Computed values

Lu3AlC2F4 (Cm) by r2SCAN+D3(BJ) -> mean electronic dielectric constant ε<sub>∞</sub> 5.353, n<sub>avg</sub> (long-wavelength limit, mean over directions) 2.314
Cs<sub>3</sub>Li<sub>2</sub>P<sub>2</sub>Rb (Pm, #6), +3% uniaxial strain along [100] by DFT-PBEsol (remark: doubtful) -> mean electronic dielectric constant ε<sub>∞</sub> 6.463, n<sub>avg</sub> (long-wavelength limit, mean over directions) 2.542
Al<sub>4</sub>InSb<sub>5</sub> (I-4m2, #119) by DFT-PBEsol (remark: doubtful) -> mean electronic dielectric constant ε<sub>∞</sub> 12.81, n<sub>avg</sub> (long-wavelength limit, mean over directions) 3.579
SrMg2O3 (Immm) by AK13 -> mean electronic dielectric constant ε<sub>∞</sub> 3.075, n<sub>avg</sub> (long-wavelength limit, mean over directions) 1.754
Cs2GeF2Cl4 (I4/mmm), at 1 GPa by DFT-r2SCAN -> mean electronic dielectric constant ε<sub>∞</sub> 2.571, n<sub>avg</sub> (long-wavelength limit, mean over directions) 1.604, optical anisotropy Δn (n<sub>e</sub> − n<sub>o</sub>) -0.061
BeCu<sub>2</sub>S<sub>4</sub>Si (I-42m, #121) by DFT-PBEsol -> mean electronic dielectric constant ε<sub>∞</sub> 7.510, n<sub>avg</sub> (long-wavelength limit, mean over directions) 2.740
Ba<sub>2</sub>FLaO<sub>3</sub> (P4/nmm, #129) by r2SCAN+D3(BJ)-ATM -> mean electronic dielectric constant ε<sub>∞</sub> 3.502, n<sub>avg</sub> (long-wavelength limit, mean over directions) 1.871, optical anisotropy Δn (n<sub>e</sub> − n<sub>o</sub>) -0.029
AuRhO2 (P63/mmc) by N12 (remark: doubtful) -> mean electronic dielectric constant ε<sub>∞</sub> 13.57, n<sub>avg</sub> (long-wavelength limit, mean over directions) 3.683
BaO<sub>3</sub>Sn<sub>2</sub> (C2/c, #15) by DFT-r2SCAN -> mean electronic dielectric constant ε<sub>∞</sub> 5.399, n<sub>avg</sub> (long-wavelength limit, mean over directions) 2.324
FrRb2TaO4 (I-42m), +1% biaxial strain in the (001) plane by DFT-PBEsol -> mean electronic dielectric constant ε<sub>∞</sub> 2.905, n<sub>avg</sub> (long-wavelength limit, mean over directions) 1.704, optical anisotropy Δn (n<sub>e</sub> − n<sub>o</sub>) 0.001
copper aluminium diselenide (CuAlSe<sub>2</sub>) (P4<sub>2</sub>/m, #84) by DFT-r2SCAN -> mean electronic dielectric constant ε<sub>∞</sub> 4.784, n<sub>avg</sub> (long-wavelength limit, mean over directions) 2.187, optical anisotropy Δn (n<sub>e</sub> − n<sub>o</sub>) 0.149 [experiment: CuAlSe2 (I-42d): electronic permittivity = 6.3 (298 K, from refractive index squared); CuAlSe2 (chalcopyrite, I-42d): refractive index = 2.6]
BeSeTeZn (P1, #1) by DFT-PBEsol (remark: doubtful: it relaxed to a cell whose proportions differ from the given one's by over 8%) -> mean electronic dielectric constant ε<sub>∞</sub> 7.597, n<sub>avg</sub> (long-wavelength limit, mean over directions) 2.756
Cd<sub>2</sub>MgSe<sub>4</sub>Zn (Amm2, #38) by DFT-PBEsol (remark: doubtful) -> mean electronic dielectric constant ε<sub>∞</sub> 6.884, average lattice thermal conductivity at 300 K 5.580 W/m·K, average lattice thermal conductivity of the isotopically pure crystal at 300 K 5.699 W/m·K, n<sub>avg</sub> (long-wavelength limit, mean over directions) 2.624
GeO<sub>8</sub>Sn<sub>3</sub> (P-4m2, #115) by N12 -> mean electronic dielectric constant ε<sub>∞</sub> 3.987, n<sub>avg</sub> (long-wavelength limit, mean over directions) 1.997, optical anisotropy Δn (n<sub>e</sub> − n<sub>o</sub>) 0.017
Cu4TiTe4 (I-42m) by DFT-PBEsol (remark: doubtful) -> mean electronic dielectric constant ε<sub>∞</sub> 13.71, average lattice thermal conductivity at 300 K 4.788 W/m·K, κ<sub>ph</sub>(300 K) perpendicular to the c axis 5.082 W/m·K, c-axis component of the lattice thermal conductivity tensor at 300 K 4.200 W/m·K, average lattice thermal conductivity of the isotopically pure crystal at 300 K 4.836 W/m·K, n<sub>avg</sub> (long-wavelength limit, mean over directions) 3.703
Al4S4BrClI2 (P1) by SG4 -> mean electronic dielectric constant ε<sub>∞</sub> 3.891, n<sub>avg</sub> (long-wavelength limit, mean over directions) 1.973
CdTe<sub>6</sub>Zn<sub>5</sub> (P3m1, #156) by DFT-PBEsol (remark: doubtful) -> mean electronic dielectric constant ε<sub>∞</sub> 9.012, n<sub>avg</sub> (long-wavelength limit, mean over directions) 3.002
CaHfMgN<sub>4</sub>Zr (P2/m, #10) by DFT-PBEsol (remark: doubtful) -> mean electronic dielectric constant ε<sub>∞</sub> 9.336, n<sub>avg</sub> (long-wavelength limit, mean over directions) 3.055
ScAgS2 (P-3m1) by DFT-PBEsol (remark: doubtful) -> mean electronic dielectric constant ε<sub>∞</sub> 12.17, n<sub>avg</sub> (long-wavelength limit, mean over directions) 3.489
Cs2LiInCl6 (P-3m1) by r2SCAN+D3(BJ)-ATM -> mean electronic dielectric constant ε<sub>∞</sub> 2.801, n<sub>avg</sub> (long-wavelength limit, mean over directions) 1.674, optical anisotropy Δn (n<sub>e</sub> − n<sub>o</sub>) 0.009
K3H3BrCl2I3 (P1) by DFT-r2SCAN -> mean electronic dielectric constant ε<sub>∞</sub> 2.459, n<sub>avg</sub> (long-wavelength limit, mean over directions) 1.568
Cl<sub>2</sub>HNa<sub>3</sub> (P-3m1, #164) by DFT (LDA) -> mean electronic dielectric constant ε<sub>∞</sub> 2.805, n<sub>avg</sub> (long-wavelength limit, mean over directions) 1.675, optical anisotropy Δn (n<sub>e</sub> − n<sub>o</sub>) -0.028
MgBe3Se4 (P-43m) by SOGGA -> mean electronic dielectric constant ε<sub>∞</sub> 5.886, n<sub>avg</sub> (long-wavelength limit, mean over directions) 2.426, optical anisotropy Δn (n<sub>e</sub> − n<sub>o</sub>) 0.000
AuGaS<sub>2</sub> (I-42m, #121) by r2SCAN+D3(BJ) -> mean electronic dielectric constant ε<sub>∞</sub> 6.291, n<sub>avg</sub> (long-wavelength limit, mean over directions) 2.508, optical anisotropy Δn (n<sub>e</sub> − n<sub>o</sub>) -0.083